Calculations on the point defect v(B)^× in trigonal AlBN2 (space group No. 156) (under -1.6% of biaxial strain in the (0001) plane, 36-atom cell, from the pure elements) with DFT-PBEsol yield a formation energy E_f of 7.0 eV.
With MS2, we obtain for the point defect v(S)^× in B1 barium sulphide (32-atom cell, S-rich) (remark: doubtful: it includes the strain energy of another functional's geometry) a formation energy E_f of 4.8 eV.
With MACE-MPA-0 (machine-learned potential), we obtain for a neutral Ti-on-Nb antisite in TiNbCN (space group P4/mmm) (32-atom cell, from the pure elements) a formation energy E_f of -1.0 eV.
Calculations on the point defect v(C)^× in rock-salt niobium monocarbide (space group No. 225) (54-atom cell, Nb-rich) with DFT-r2SCAN yield a formation energy E_f of -1.2 eV.
Calculations on the point defect In(Sb)^× (site 1 of 6) in triclinic In2Ga3AlSb6 (space group No. 1) (24-atom cell, from the pure elements) with SevenNet-l3i5 (machine-learned potential) yield a formation energy E_f of 0.7 eV.
With PET-MAD-S 1.6 (machine-learned potential), we obtain for a neutral Si vacancy (next to 1 Si and 3 Sn) in SnSi2 (space group Cm) (30-atom cell, Sn-rich) a formation energy E_f of 2.3 eV.
Calculations on the point defect v(Au)^× in hexagonal CaAuAs (space group No. 194) (24-atom cell, from the pure elements) with DFT (LDA) (remark: doubtful: it includes the strain energy of another functional's geometry) yield a formation energy E_f of 1.0 eV.
Calculations on a neutral N vacancy in WN (space group P63mc) (36-atom cell, W-rich) with SevenNet-l3i5 (machine-learned potential) yield a formation energy E_f of 1.3 eV.
Calculations on the point defect C(i)^× in trigonal Hf2TiC3 (space group No. 164) (24-atom cell, from the pure elements) with DFT-r2SCAN yield a formation energy E_f of 3.2 eV.
With PET-OMAD-S+D3(BJ) (machine-learned potential), we obtain for a neutral As vacancy (site 3 of 3) in In2PAs (space group Pm) (24-atom cell, from the pure elements) a formation energy E_f of 2.2 eV.
Calculations on the point defect v(Sn)^× in rhombohedral SnSiGe2 (space group No. 160) (28-atom cell, from the pure elements) with DFT-PBEsol yield a formation energy E_f of 1.8 eV.
With DFT-PBEsol, we obtain for the point defect Al(In)^× in rhombohedral AlIn3SbAs3 (space group No. 160) (32-atom cell, from the pure elements) a formation energy E_f of -0.3 eV.